Relaxed structures from a DFT study of Mg on Al's site next to Mg on Al's site in Al2O3 (R-3c)

They can include metastable forms, forms that only their symmetry keeps from distorting, and reference structures, such as a clean host or a free molecule. Many lattices were held, and may come from another functional. Learned potentials proposed many of the starting structures, and made any amorphous part.

A supercell with the defect (74 Al, 2 Mg and 114 O atoms, net moment 2 μB), relaxed in HSE06:
190
Lattice="4.7596 10.9917 -4.3321 7.1393 -9.6178 -4.3321 -11.8989 -1.374 -4.3321" pbc="T T T"
O 0.695 -1.389 -11.729
Al -0.061 0.118 -11
Al -0.048 -2.77 -10.555
Al -2.417 1.385 -10.585
Al 2.417 1.407 -10.612
O 1.638 -2.841 -9.759
O 4.024 -1.261 -9.762
O 1.458 -0.009 -9.779
O -0.916 4.119 -9.753
O -3.097 5.366 -9.767
O -3.111 -5.385 -9.744
O -0.938 -4.13 -9.72
O -3.125 -2.863 -9.724
O -0.749 -1.245 -9.693
O -3.308 0.001 -9.739
O 6.218 0.002 -9.749
O -0.753 1.283 -9.725
O 4.044 1.278 -9.722
O -3.112 2.862 -9.745
O 1.652 2.858 -9.747
Al -4.756 -5.494 -8.908
Al 0.001 -5.499 -8.896
Al -2.398 -1.375 -8.887
Al 2.386 -1.38 -8.904
Al 7.143 -1.373 -8.909
Al -4.764 2.74 -8.892
Al 0.004 2.756 -8.895
Al 4.761 2.758 -8.897
Al -2.387 6.863 -8.915
Al -4.753 -8.233 -8.436
Al -2.383 -4.119 -8.411
Al 2.384 -4.129 -8.425
Al -4.761 0 -8.42
Al -0.027 -0.018 -8.384
Al 4.761 0.007 -8.428
Al 9.527 0.01 -8.413
Al -2.381 4.117 -8.418
Al 2.38 4.114 -8.432
Mg -4.69 8.318 -8.367
O -3.846 -9.596 -7.576
O -6.406 -8.355 -7.584
O -1.652 -8.301 -7.59
O 0.732 -6.751 -7.575
O -4.032 -6.75 -7.584
O -6.21 -5.494 -7.589
O -1.454 -5.482 -7.57
O 3.304 -5.497 -7.577
O -4.03 -4.232 -7.577
O 0.733 -4.228 -7.579
O 5.493 -4.233 -7.59
O -6.392 -2.631 -7.604
O -1.655 -2.636 -7.562
O 3.106 -2.636 -7.589
O 7.866 -2.635 -7.582
O -3.84 -1.372 -7.573
O 0.924 -1.374 -7.576
O 5.68 -1.371 -7.59
O -6.406 -0.108 -7.584
O -1.664 -0.108 -7.556
O 3.102 -0.112 -7.594
O 7.865 -0.108 -7.58
O -4.032 1.48 -7.576
O 0.73 1.472 -7.591
O 5.492 1.487 -7.576
O 10.237 1.507 -7.561
O -6.217 2.745 -7.576
O -1.456 2.746 -7.578
O 3.302 2.746 -7.583
O 8.057 2.753 -7.575
O -4.027 3.991 -7.575
O 0.73 4.001 -7.584
O 5.489 4.013 -7.582
O -1.629 5.593 -7.592
O 3.097 5.593 -7.606
O -3.801 6.778 -7.592
O 0.922 6.869 -7.579
O -1.662 8.137 -7.591
O 10.409 -1.333 -7.5
O -6.407 5.589 -7.534
O -3.972 9.874 -7.546
Al 4.764 -2.748 -6.753
Al -7.102 -6.878 -6.744
Al -2.382 -6.85 -6.743
Al 2.384 -6.868 -6.742
Al -4.758 -2.749 -6.736
Al -0.001 -2.749 -6.735
Al 9.504 -2.748 -6.725
Al -7.14 1.374 -6.738
Al -2.387 1.379 -6.729
Al 2.381 1.375 -6.744
Al 7.137 1.371 -6.736
Al -4.764 5.48 -6.742
Al 0 5.489 -6.741
Al 4.725 5.466 -6.719
Al -2.365 9.636 -6.735
Al 2.381 -9.609 -6.255
Al -4.756 -5.49 -6.26
Al 0.001 -5.495 -6.252
Al 4.768 -5.499 -6.266
Al -7.122 -1.37 -6.271
Al 2.382 -1.371 -6.261
Al 7.139 -1.37 -6.26
Al -4.762 2.746 -6.251
Al -0.003 2.748 -6.254
Al 4.763 2.731 -6.254
Al -9.516 2.751 -6.259
Al 7.2 6.754 -6.33
Al -2.387 6.858 -6.273
Al 2.368 6.854 -6.261
Al -2.383 -1.372 -6.242
O 6.448 8.263 -5.594
O -8.027 -2.785 -5.495
O -10.25 -1.463 -5.462
O 3.975 6.618 -5.451
O 4.01 -9.713 -5.404
O 1.651 -8.12 -5.413
O 6.409 -8.111 -5.421
O -0.921 -6.866 -5.413
O 3.838 -6.866 -5.418
O -3.111 -5.607 -5.42
O 1.651 -5.593 -5.406
O 6.414 -5.6 -5.42
O -5.484 -4.011 -5.416
O -0.72 -4.008 -5.402
O 4.045 -4.012 -5.439
O -3.299 -2.749 -5.406
O 1.457 -2.746 -5.42
O 6.221 -2.748 -5.423
O -5.484 -1.484 -5.413
O -0.724 -1.484 -5.407
O 4.036 -1.484 -5.433
O -7.86 0.114 -5.424
O -3.111 0.114 -5.406
O 1.648 0.107 -5.416
O 6.411 0.113 -5.42
O -10.44 1.379 -5.42
O -5.68 1.376 -5.41
O -0.923 1.377 -5.419
O 3.835 1.363 -5.426
O -7.864 2.641 -5.417
O -3.109 2.635 -5.412
O 1.65 2.631 -5.422
O 6.413 2.63 -5.412
O -5.484 4.23 -5.398
O -0.733 4.23 -5.418
O 4.033 4.182 -5.406
O -3.305 5.492 -5.404
O 1.443 5.482 -5.421
O 6.227 5.477 -5.42
O -0.731 6.76 -5.422
O 1.664 8.353 -5.404
O 3.803 9.712 -5.405
Al 4.762 -8.237 -4.578
Al -2.38 -4.127 -4.568
Al 2.407 -4.103 -4.612
Al -9.515 -0.001 -4.584
Al -4.758 0.003 -4.565
Al -0.003 0.009 -4.571
Al 4.764 -0.001 -4.585
Al -2.378 4.122 -4.575
Al 2.383 4.119 -4.575
Mg 4.691 8.173 -4.628
Al 2.377 -6.876 -4.101
Al -4.761 -2.747 -4.087
Al -0.004 -2.742 -4.09
Al 4.779 -2.744 -4.108
Al -7.141 1.379 -4.089
Al -2.379 1.376 -4.089
Al 2.381 1.38 -4.1
Al 0.001 5.495 -4.099
Al 4.757 5.5 -4.081
O 3.134 -5.403 -3.272
O 3.129 -2.875 -3.301
O -1.452 0.005 -3.26
O 3.32 0.012 -3.276
O 0.726 1.267 -3.266
O -1.649 2.863 -3.252
O 0.923 4.122 -3.254
O 0.925 -4.115 -3.22
O -1.642 -2.86 -3.234
O -4.026 -1.262 -3.241
O 0.745 -1.282 -3.233
O -6.201 0.016 -3.244
O -4.025 1.268 -3.246
O 3.106 2.858 -3.248
O 3.103 5.385 -3.24
Al -2.371 -1.36 -2.391
Al 2.432 -1.348 -2.439
Al 0.005 2.752 -2.413
Al 0.006 0.017 -1.921

A supercell with the defect (74 Al, 2 Mg and 114 O atoms), relaxed in HSE06:
190
Lattice="4.7596 10.9917 -4.3321 7.1393 -9.6178 -4.3321 -11.8989 -1.374 -4.3321" pbc="T T T"
O 0.604 -1.466 -11.804
Al -0.021 0.013 -11.049
Al -0.028 -2.734 -10.605
Al -2.38 1.355 -10.593
Al 2.405 1.389 -10.601
O 6.213 -0.006 -9.76
O 1.665 2.861 -9.752
O -0.893 4.092 -9.754
O -3.056 5.294 -9.752
O -3.116 -5.386 -9.742
O -0.931 -4.122 -9.732
O -3.139 -2.867 -9.711
O 1.651 -2.868 -9.728
O -0.749 -1.258 -9.689
O 4.024 -1.258 -9.749
O -3.306 -0.012 -9.747
O 1.471 0.015 -9.739
O -0.728 1.26 -9.743
O 4.047 1.278 -9.726
O -3.096 2.826 -9.746
Al -4.761 -5.5 -8.902
Al 0 -5.485 -8.904
Al -2.387 -1.386 -8.893
Al 2.368 -1.374 -8.908
Al 7.141 -1.375 -8.907
Al 0.026 2.731 -8.906
Al -4.756 2.755 -8.903
Al 4.761 2.761 -8.904
Al -2.363 6.715 -8.798
Al -4.746 -8.251 -8.431
Al -2.385 -4.121 -8.42
Al 2.385 -4.124 -8.412
Al -4.732 0.015 -8.449
Al -0.011 -0.011 -8.419
Al 4.755 0.009 -8.428
Al 9.526 -0.008 -8.415
Al -2.364 4.055 -8.417
Al 2.386 4.123 -8.431
Mg -4.791 8.272 -8.118
O -3.831 -9.625 -7.592
O -6.395 -8.367 -7.588
O -1.651 -8.311 -7.6
O -4.032 -6.757 -7.586
O 0.728 -6.753 -7.58
O -6.215 -5.496 -7.583
O -1.459 -5.486 -7.577
O 3.303 -5.501 -7.564
O -4.041 -4.237 -7.57
O 0.728 -4.232 -7.573
O 5.499 -4.237 -7.575
O -1.669 -2.642 -7.559
O 3.109 -2.632 -7.576
O 7.848 -2.643 -7.573
O -3.859 -1.373 -7.572
O 0.922 -1.37 -7.572
O 5.674 -1.371 -7.587
O -1.663 -0.117 -7.565
O 3.11 -0.109 -7.577
O 7.853 -0.11 -7.586
O -6.394 -0.039 -7.637
O -4.025 1.479 -7.579
O 0.735 1.476 -7.579
O 5.493 1.492 -7.58
O 10.224 1.498 -7.572
O -1.441 2.721 -7.576
O -6.206 2.772 -7.595
O 3.31 2.755 -7.584
O 8.058 2.756 -7.583
O -4.009 3.976 -7.567
O 0.743 3.996 -7.579
O 5.496 4.027 -7.583
O -1.605 5.537 -7.57
O 3.106 5.605 -7.599
O 0.913 6.865 -7.582
O -1.691 8.123 -7.625
O -3.951 9.865 -7.562
O -6.439 -2.609 -7.546
O 10.347 -1.374 -7.512
O -6.378 5.581 -7.548
O -3.75 6.734 -7.488
Al 4.762 -2.751 -6.753
Al -7.14 1.45 -6.753
Al 2.386 1.381 -6.755
Al 7.142 1.379 -6.756
Al -7.086 -6.906 -6.739
Al -2.379 -6.861 -6.747
Al 2.379 -6.868 -6.74
Al -4.761 -2.761 -6.73
Al -0.007 -2.745 -6.745
Al 9.503 -2.749 -6.728
Al -2.378 1.363 -6.732
Al -4.764 5.456 -6.71
Al 0.022 5.478 -6.729
Al 4.753 5.506 -6.729
Al -2.362 9.632 -6.734
Al -7.024 -1.193 -6.406
Al 2.375 -9.608 -6.254
Al -4.759 -5.502 -6.256
Al -0.002 -5.493 -6.259
Al 4.764 -5.502 -6.256
Al -2.391 -1.376 -6.251
Al 2.375 -1.369 -6.274
Al 7.143 -1.373 -6.264
Al -4.744 2.741 -6.255
Al 0.004 2.742 -6.258
Al -9.528 2.754 -6.259
Al 4.771 2.76 -6.266
Al 7.25 6.775 -6.347
Al 2.389 6.872 -6.253
Al -2.399 6.837 -6.205
O -9.709 -3.94 -5.457
O -10.244 -1.469 -5.505
O 4.022 6.685 -5.455
O 3.772 9.704 -5.458
O 3.996 -9.714 -5.414
O 1.647 -8.119 -5.417
O 6.405 -8.112 -5.422
O -0.92 -6.861 -5.416
O 3.837 -6.871 -5.415
O -3.114 -5.604 -5.418
O 1.65 -5.594 -5.408
O 6.414 -5.603 -5.416
O -5.529 -4.019 -5.408
O -0.729 -4.011 -5.405
O 4.042 -4.008 -5.437
O -8.399 -3.2 -5.423
O -3.331 -2.751 -5.41
O 1.449 -2.743 -5.428
O 6.213 -2.735 -5.401
O -5.528 -1.479 -5.423
O -0.738 -1.488 -5.417
O 4.033 -1.476 -5.429
O -7.858 0.097 -5.443
O -3.122 0.106 -5.413
O 1.657 0.108 -5.4
O 6.409 0.113 -5.421
O -10.437 1.371 -5.424
O -5.687 1.373 -5.424
O -0.923 1.373 -5.423
O 3.836 1.383 -5.432
O -7.866 2.641 -5.425
O -3.102 2.625 -5.408
O 1.66 2.643 -5.421
O 6.423 2.645 -5.428
O -5.479 4.213 -5.395
O -0.718 4.221 -5.405
O 4.049 4.216 -5.412
O -3.292 5.465 -5.359
O 1.457 5.496 -5.417
O 6.258 5.522 -5.427
O -0.733 6.756 -5.418
O 1.645 8.352 -5.418
Al 4.759 0.011 -4.653
Al 4.756 -8.25 -4.575
Al -2.39 -4.125 -4.565
Al 2.391 -4.101 -4.618
Al -9.522 -0.032 -4.593
Al -4.761 0.008 -4.558
Al -0.018 0.006 -4.581
Al -2.369 4.107 -4.557
Al 2.397 4.138 -4.577
Mg 4.714 8.275 -4.559
Al 2.384 -6.871 -4.102
Al -4.777 -2.759 -4.083
Al -0.017 -2.762 -4.105
Al 4.773 -2.747 -4.111
Al -7.145 1.382 -4.086
Al -2.384 1.377 -4.092
Al 2.368 1.41 -4.115
Al 0.001 5.491 -4.088
Al 4.764 5.541 -4.094
O 3.153 -5.396 -3.276
O -1.659 -2.859 -3.254
O 3.118 -2.845 -3.335
O -4.044 -1.266 -3.256
O 0.705 -1.282 -3.262
O -6.204 0.016 -3.25
O -1.465 0.014 -3.273
O 3.349 0.035 -3.261
O -4.032 1.268 -3.252
O 0.724 1.269 -3.273
O 3.112 2.867 -3.255
O 0.955 -4.088 -3.211
O -1.649 2.859 -3.249
O 0.927 4.122 -3.249
O 3.106 5.384 -3.247
Al 2.345 -1.279 -2.558
Al -2.381 -1.357 -2.4
Al 0.003 2.752 -2.41
Al -0.019 0.025 -1.915
